DFT results

According to r²SCAN+rVV10, a single Ge adatom on Ta(110) has a shortest adatom–Ta bond length at the saddle point of the hop with the lowest activation energy of 2.53 angstrom, a vertical distance above the clean surface's outermost atom at the saddle of the minimum-barrier hop of 1.91 angstrom, a Bader charge at the transition state of the lowest-barrier hop of -0.67 e and an adatom local spin magnetic moment, magnitude, by Hirshfeld analysis at the saddle of the minimum-barrier hop of 0.00 μ_B.